Computed values

Q: What does r2SCAN meta-GGA give for Ba₇Pt(BO₃)₆ in R-3 (at 300 kelvin)?
A: The lattice heat conductivity is 1.5 W/(m K), the isotope-pure lattice thermal conductivity (LTC) is 1.5 W/(m K), the lattice thermal conductivity of a polycrystal with 100 nm grains is 1.2 W/(m K), the lattice thermal diffusivity αL is 0.75 mm²/s, the volumetric heat capacity at constant volume is 1.96 MJ/(m³ K) and the specific-heat-weighted anharmonic phonon linewidth in percent of frequency is 2.7.

Q: What does r2SCAN meta-GGA give for Cu₂ZnGeSe₂S₂ in Pmn2₁ (at 300 kelvin)?
A: The lattice heat conductivity is 5.8 W/(m K), the isotope-pure lattice thermal conductivity (LTC) is 5.9 W/(m K), the lattice thermal conductivity of a polycrystal with 100 nm grains is 2.5 W/(m K), the lattice thermal diffusivity αL is 3.0 mm²/s, the volumetric heat capacity at constant volume is 1.91 MJ/(m³ K) and the specific-heat-weighted anharmonic phonon linewidth in percent of frequency is 2.2.

Task: estimate the r2SCAN meta-GGA result for yttrium oxyfluoride in Pnma (at 600 kelvin).
Answer: lattice heat conductivity 4.0 W/(m K), isotope-pure lattice thermal conductivity (LTC) 4.0 W/(m K), lattice thermal conductivity of a polycrystal with 100 nm grains 3.4 W/(m K), lattice thermal diffusivity αL 1.3 mm²/s, volumetric heat capacity at constant volume 3.02 MJ/(m³ K) and specific-heat-weighted anharmonic phonon linewidth in percent of frequency 5.5

Q: What does r2SCAN+U give for GaAl2VO6 in R3 (at 600 K)?
A: The lattice heat conductivity is 5.8 W/(m K), the isotope-pure lattice thermal conductivity (LTC) is 5.8 W/(m K), the lattice thermal conductivity of a polycrystal with 100 nm grains is 4.6 W/(m K), the lattice thermal diffusivity αL is 1.4 mm²/s, the volumetric heat capacity at constant volume is 4.07 MJ/(m³ K) and the specific-heat-weighted anharmonic phonon linewidth in percent of frequency is 3.3.

Task: estimate the r2SCAN meta-GGA result for SrLu2O4 in Pnma (at 600 K).
Answer: phonon thermal conductivity along the a axis 2.2 W/(m K), LTC along the b-axis 4.8 W/(m K) and lattice thermal conductivity along the c axis 2.1 W/(m K)

Task: estimate the r2SCAN+U result for V₂OF₅ in P1 (at 600 kelvin).
Answer: lattice heat conductivity 3.4 W/(m K), isotope-pure lattice thermal conductivity (LTC) 3.4 W/(m K), lattice thermal conductivity of a polycrystal with 100 nm grains 3.1 W/(m K), lattice thermal diffusivity αL 1.1 mm²/s, volumetric heat capacity at constant volume 3.11 MJ/(m³ K) and specific-heat-weighted anharmonic phonon linewidth in percent of frequency 5.1

Q: What does r2SCAN+rVV10 give for Mg₂CdZn₂Te₅ in I-4m2 (at 300 kelvin)?
A: The lattice heat conductivity is 5.6 W/(m K), the isotope-pure lattice thermal conductivity (LTC) is 5.8 W/(m K), the lattice thermal conductivity of a polycrystal with 100 nm grains is 3.0 W/(m K), the lattice thermal diffusivity αL is 4.5 mm²/s, the volumetric heat capacity at constant volume is 1.26 MJ/(m³ K) and the specific-heat-weighted anharmonic phonon linewidth in percent of frequency is 1.2.

Task: estimate the r2SCAN meta-GGA result for Li₂Cu₃(SeO₃)₂(SeO₄)₂ in C2/c (at 300 kelvin).
Answer: lattice heat conductivity 1.9 W/(m K), isotope-pure lattice thermal conductivity (LTC) 1.9 W/(m K), lattice thermal conductivity of a polycrystal with 100 nm grains 1.5 W/(m K), lattice thermal diffusivity αL 0.80 mm²/s, volumetric heat capacity at constant volume 2.41 MJ/(m³ K) and specific-heat-weighted anharmonic phonon linewidth in percent of frequency 2.4

Q: What does r2SCAN meta-GGA give for iridarsenite (iridium diarsenide) (at 600 kelvin)?
A: The phonon thermal conductivity along the a axis is 13 W/(m K), the LTC along the b-axis is 15 W/(m K) and the lattice thermal conductivity along the c axis is 15 W/(m K).

Q: What does r2SCAN+rVV10 give for Ba₄Se₃S in R-3m (at 300 kelvin)?
A: The lattice heat conductivity is 5.7 W/(m K), the isotope-pure lattice thermal conductivity (LTC) is 5.7 W/(m K), the lattice thermal conductivity of a polycrystal with 100 nm grains is 3.8 W/(m K), the lattice thermal diffusivity αL is 4.9 mm²/s, the volumetric heat capacity at constant volume is 1.15 MJ/(m³ K) and the specific-heat-weighted anharmonic phonon linewidth in percent of frequency is 1.3.

Q: What does r2SCAN+rVV10 give for ZnInAsTe in R3m (at 600 K)?
A: The phonon thermal conductivity along the a axis is 5.7 W/(m K), the LTC along the b-axis is 5.7 W/(m K) and the lattice thermal conductivity along the c axis is 4.6 W/(m K).

Q: What does r2SCAN meta-GGA give for CuAuS₄ in P2/c (at 600 kelvin)?
A: The phonon thermal conductivity along the a axis is 3.6 W/(m K), the LTC along the b-axis is 2.0 W/(m K) and the lattice thermal conductivity along the c axis is 3.8 W/(m K).

Task: estimate the r2SCAN+rVV10 result for Ba₂Cd₂Sb₃ in C2/m (at 300 kelvin).
Answer: lattice heat conductivity 1.3 W/(m K), isotope-pure lattice thermal conductivity (LTC) 1.4 W/(m K), lattice thermal conductivity of a polycrystal with 100 nm grains 0.96 W/(m K), lattice thermal diffusivity αL 1.1 mm²/s, volumetric heat capacity at constant volume 1.20 MJ/(m³ K) and specific-heat-weighted anharmonic phonon linewidth in percent of frequency 2.2

Task: estimate the r2SCAN meta-GGA result for cobalt phosphosulfide in Pbca (at 600 kelvin).
Answer: lattice heat conductivity 18 W/(m K), isotope-pure lattice thermal conductivity (LTC) 18 W/(m K), lattice thermal conductivity of a polycrystal with 100 nm grains 13 W/(m K), lattice thermal diffusivity αL 6.1 mm²/s, volumetric heat capacity at constant volume 2.95 MJ/(m³ K) and specific-heat-weighted anharmonic phonon linewidth in percent of frequency 0.43

Q: What does r2SCAN+U give for MnFe(PO4)2 in Pmn21 (at 600 K)?
A: The lattice heat conductivity is 2.5 W/(m K), the isotope-pure lattice thermal conductivity (LTC) is 2.5 W/(m K), the lattice thermal conductivity of a polycrystal with 100 nm grains is 2.2 W/(m K), the lattice thermal diffusivity αL is 0.81 mm²/s, the volumetric heat capacity at constant volume is 3.10 MJ/(m³ K) and the specific-heat-weighted anharmonic phonon linewidth in percent of frequency is 4.6.

Task: estimate the r2SCAN meta-GGA result for BaTm₂O₄ in Pnma (at 300 kelvin).
Answer: phonon thermal conductivity along the a axis 5.3 W/(m K), LTC along the b-axis 11 W/(m K) and lattice thermal conductivity along the c axis 4.7 W/(m K)